DFT results

| Formula | Case | Theory | Remark | Result |
|---|---|---|---|---|
| rutile TiO2 | ruthenium substitutional on titanium, optimal growth conditions for doping, Ru at 0 eV and Ti at -6.37 eV on a chemical-potential scale where the pure elements are 0 | r2SCAN with HSE06 band edges | not checked against measurements | formation energy with Fermi level at valence band top (charge +4) -3.33 eV; formation energy with Fermi level at valence band top (charge +3) -2.90 eV; formation energy with Fermi level at valence band top (charge +2) -2.17 eV; formation energy with Fermi level at valence band top (charge +1) -1.40 eV; formation energy with Fermi level at valence band top (charge 0) 0.34 eV; formation energy with Fermi level at valence band top (charge -1) 2.49 eV |
| the gas-phase reaction HfI4 + HOSiH2OSiH2OH → Hf(OSiH2OSiH2OH)I3 + HI | second reactant: a molecular model of a pair of neighbouring silanols; surface modeled: silica | ωB97X-D3(BJ) | - | H-I distance (new bond in the second product) 1.61 Å; H-I Mayer bond order (new bond in the second product) 0.99 |
| the reaction Ta(NH2)F2* + H* → Ta(NH2)F* + HF* on N-terminated ε-TaN(10-11) | - | rev-vdW-DF2 | this method missed its lab check; freeing the products takes more than this barrier; a reactant or product has no intact minimum | activation barrier from the separately adsorbed reactants 2.70 eV |
| Si0.5Ge0.5(100)-2×1 capped with one F per dimer atom | etch step (*Si)GeF3 + HF(g) → *SiH + GeF4(g) (HF breaking the last Ge-Si back bond; once the site has reacted with 2 F2), bonded neighbors of one Ge in the initial state: F (1.70 Å), F (1.74 Å), F (1.75 Å), Si (2.38 Å), lateral cell area 1.22 nm² | transition-state theory on ωB97M-V//r2SCAN+rVV10 with a CCSD(T) cluster correction | r2SCAN+rVV10 missed its lab check on barriers; one random arrangement of the alloy | log10 of the rate of crossing the barrier in s⁻¹ (from the gas at 1 Torr, per free site, 25 °C) -31.8; log10 of the rate of crossing the barrier in s⁻¹ (from the gas at 1 Torr, per free site, 250 °C) -17.0; log10 of the rate of crossing the barrier in s⁻¹ (from the gas at 1 Torr, per free site, 600 °C) -9.0; log10 of the rate constant of crossing the barrier in s⁻¹ (from the adsorbed state, 25 °C) -26.2; log10 of the rate constant of crossing the barrier in s⁻¹ (from the adsorbed state, 250 °C) -9.6; log10 of the rate constant of crossing the barrier in s⁻¹ (from the adsorbed state, 600 °C) -0.7 |
| clean surface of amorphous HfO2 | reaction Hf* + 4 CF3COOH(g) → Hf vacancy holding 4 H + Hf(CF3COO)4(g) at a top Hf atom (originally bonded to 5 O), surface area of 1.19 nm² per cell | HSE06-D3(BJ)//r2SCAN+rVV10 | r2SCAN+rVV10 missed its lab check on which materials etch; one patch of a glass that a learned potential made | overall reaction energy per atom removed -2.85 eV |
| Al + Mo system (two neutral atoms in free space) | lowest electronic state identified | scalar-relativistic r2SCAN | - | energy of the next electron configuration found above the lowest (0.9 Å apart) 0.97 eV; energy of the next electron configuration found above the lowest (1 Å apart) 0.81 eV; energy of the next electron configuration found above the lowest (1.1 Å apart) 0.59 eV; energy of the next electron configuration found above the lowest (1.2 Å apart) 0.17 eV; energy of the next electron configuration found above the lowest (1.3 Å apart) 0.87 eV; energy of the next electron configuration found above the lowest (1.8 Å apart) 0.43 eV |
| hfac adsorbed on Cu(111) | hfac: hexafluoroacetylacetonate | RPBE//rev-vdW-DF2 | the same calculation in rev-vdW-DF2 missed its lab check | formation energy (against H2O(g), CH4(g), HF(g) and H2(g)) 12.14 eV |
| C substituting for Se in free-standing monolayer GaSe | - | HSE06 hybrid DFT | a charge is only barely stable; such values missed their lab check | transition level above valence band (+1/0) 0.03 eV; transition level below conduction band (+1/0) 2.82 eV; transition level relative to the vacuum level (+1/0) -6.28 eV |
| gas-phase reaction Rh(iPr-amd)(cod) + NH3 → Rh(NH2)(cod) + HiPr-amd | cod: 1,5-cyclooctadiene, iPr-amd: N,N'-diisopropylacetamidinato | transition-state theory on ωB97M(2)//PBE0-D3(BJ) | not checked against measurements; the saddle lies below the separated products; the barrier from the reactants' complex may be much higher | log10 of the rate per molecule in s⁻¹ under 100 Pa of the co-reactant (200 °C) -6.9; log10 of the rate per molecule in s⁻¹ under 100 Pa of the co-reactant (300 °C) -3.9; log10 of the rate per molecule in s⁻¹ under 100 Pa of the co-reactant (400 °C) -1.8 |
| Mo(110) slab, initially bare, with Cl surface coverage of 7.2 atoms per square nanometre | reaction Cl(g) → Cl(surface), surface area of 0.84 nm² per cell | RPBE//r2SCAN+rVV10 | r2SCAN+rVV10 missed its lab check | mean reaction energy (from zero up to this coverage) -3.67 eV |
| a-InGaZnO4:O_i | at a site where it rests at charge 0 as a peroxide ion, with O bonded to Ga at 2.05 Å, and O bonded to In at 2.15 Å, In at 2.21 Å, In at 2.65 Å | HSE06 hybrid DFT | a learned potential made the glass; not checked against measurements, and a related check on crystals missed; the RPA puts such levels lower in energy; one site in one model | transition level below conduction band (0/-2) 0.74 eV |
| N substituting for W in free-standing monolayer WSi2N4 | - | dielectric-dependent range-separated hybrid r2SCAN | - | highest stable charge 1 e; lowest stable charge -2 e |
| a shorted capacitor of wurtzite AlN (0001) between N-ended HfN(111) electrodes | 8 cation planes thick, rock-salt HfN strained to fit the film, abrupt single-domain model, at the interface that the polarization points away from | r2SCAN+rVV10 | not checked against measurements | areal density of contacts from the film's N to the electrode's N 12.0 per nm²; shortest length of contacts from the film's N to the electrode's N 1.53 Å; mean length of contacts from the film's N to the electrode's N 1.53 Å |
| one oxygen atom introduced into the amorphous Ru72B28 structure | in one cell, at the most stable site, with nearby atoms B 1.44, Ru 2.04, Ru 2.10, Ru 2.16, Ru 2.44 Å away | r2SCAN meta-GGA | a learned potential made the glass | vibrational frequency of O in the fixed host (lowest of three modes) 352 cm⁻¹; vibrational frequency of O in the fixed host (middle of three modes) 469 cm⁻¹; vibrational frequency of O in the fixed host (highest of three modes) 641 cm⁻¹ |
| NiAl(110) (clean surface) | surface Al atom (bonded to 6 Ni and 3 Al, and to Cl of the adsorbate; 0.1 Å above the adsorbate-free surface's top heavy atom; one of 4 alike) beside intact adsorbed HfCl4, θ = 1.08 nm⁻² | r2SCAN ΔSCF on r2SCAN+rVV10 geometries | its lab check passed, but had no case like this; its calibration, in a metal, may not carry over | core-level Al 2p3/2 binding energy (from the Fermi level, calibrated to one measured line) 72.76 eV |
| Mg + S system (two neutral atoms in free space) | energies in the center-of-mass system, collision at zero impact parameter, lowest state found | scalar-relativistic Hartree-Fock | not checked against measurements | distance of closest approach (at 1000 eV) 0.3887 Å; distance of closest approach (at 3000 eV) 0.2367 Å |